Ni2MgO4 (Cm, no. 8) by r2SCAN+U -> NN Ni–O separation 1.87 Å, NN Mg–O separation 1.93 Å
KCsB2Br8 (P-3, no. 147) by r2SCAN+rVV10 -> NN B–Br separation 2.01 Å, NN K–Br separation 3.28 Å, NN Cs–Br separation 3.80 Å
W2Ca3Si3O12 (Ia-3d, no. 230) by r2SCAN+U -> NN Si–O separation 1.64 Å, NN W–O separation 2.13 Å, NN Ca–O separation 2.41 Å
InSr2NaCl8 (P2/m, no. 10) by r2SCAN+rVV10 -> NN In–Cl separation 2.52 Å, NN Na–Cl separation 2.66 Å, NN Sr–Cl separation 2.81 Å
SnAlZr4C2 (P-6m2, no. 187) by r2SCAN -> NN Zr–C separation 2.30 Å, NN Zr–Al separation 3.05 Å, NN Zr–Sn separation 3.11 Å
Ra3UO6 (P21/c) by r2SCAN -> NN U–O separation 2.08 Å, NN Ra–O separation 2.68 Å
barium hexafluorotitanate (R-3, no. 148) by r2SCAN -> NN Ti–F separation 1.87 Å, NN Ba–F separation 2.64 Å
KSrZnF6 (Imma) by r2SCAN -> NN Zn–F separation 1.87 Å, NN Sr–F separation 2.37 Å, NN K–F separation 2.61 Å